First-principles data

r2SCAN meta-GGA gives VTaHfSi₆ (#3) a cell length a of 4.731 angstrom, a cell parameter along the b axis of 6.552 angstrom and a lattice constant c of 4.776 angstrom. r2SCAN meta-GGA predicts that the (110) surface of Pt₅Fe₄ (#139) (5.7 Å film) has a total magnetic moment per atom of 1.7 μB/atom. r2SCAN meta-GGA gives the (11-20) surface of Ag2CuAl2 (R3m) (8.6 Å film) an electron work function of 4.1 eV. GAM gives Pt₂S₃ (platinum sesquisulfide) (#12) an electronic DOS in a window of about ±0.4 eV centered on the Fermi energy of 0.241 states/eV per atom. HSE06 hybrid DFT gives the point defect Mg_{Ge} (site 1 of 2) in Fe2P-type Pt₂Ge (#189) (16.7% Mg) an electronic DOS in a window of about ±0.4 eV centered on the Fermi energy of 0.283 states/eV per atom. HSE06 hybrid DFT predicts that the point defect Ti_{Ta} in GaCuTa₄ (#124) (1 in 16) has an electronic DOS in a window of about ±0.4 eV centered on the Fermi energy of 0.552 states/eV per atom. PET-OMAD-S (machine-learned potential) gives the point defect Y_{La} (20-fold site) in NiPt₈La₃ (#166) (1 in 12) an energy of substitution of 0.1 eV. MACE-MPA-0 (machine-learned potential) gives AlWV (#156) a Voigt–Reuss–Hill shear modulus of 77.41 GPa, an E_VRH of 207.6 GPa, a stiffness matrix element C11 of 347.5 GPa, a stiffness matrix element C12 of 159.6 GPa, a stiffness matrix element C13 of 141.9 GPa and a stiffness matrix element C33 of 379.4 GPa.